amorphous phase of InGaZnO4 (270 K/ps quench), Ga atom (bonded to 4 O; 2.91 Å from the defect) at interstitial H (charge +1; as a hydroxyl; nearest metals Ga at 2.4 Å, Ga at 2.6 Å, In at 2.7 Å, In at 2.8 Å and Ga at 2.9 Å) by DFT (r2SCAN) (remark: not checked against measurements; a learned potential made the glass; without the cell's charged background, about 0.2 eV higher per unit of positive charge; with the core hole its sign may differ) → Ga 1s XPS binding energy shift (initial-state approximation) referenced to the mean of all Ga sites in the defect-free film 0.68 eV, Ga 1s BE shift (initial state only, same atom, defective minus pristine) 0.08 eV
Ga2O3 (amorphous), Ga atom (bonded to 4 O; 3.86 Å from the defect) at an O vacancy holding two H (charge +2; as one H on metal and a hydroxyl; the missing O was bonded to 4 Ga; nearest metals Ga at 1.8 Å, Ga at 2.1 Å, Ga at 2.2 Å, Ga at 2.4 Å and Ga at 3.3 Å) by DFT (r2SCAN) (remark: not checked against measurements; a learned potential made the glass; without the cell's charged background, about 0.2 eV higher per unit of positive charge; with the core hole its sign may differ) → Ga 1s XPS binding energy shift (initial-state approximation) referenced to the mean of all Ga sites in the defect-free film -0.25 eV, Ga 1s BE shift (initial state only, same atom, defective minus pristine) 0.19 eV